Simulation summary

When a Ru_Al substitutional defect at the Σ5 (310)[001] symmetric tilt GB in CuAl2 (θ) (most open Al substitutional site, solute coverage 1/0.91 nm⁻²) is calculated with DFT-r2SCAN (remark: not checked against measurements; the solute relaxes over 1 Å off that site), the solute binding energy relative to a substitutional site in bulk CuAl2, negative if bound is -0.69 eV.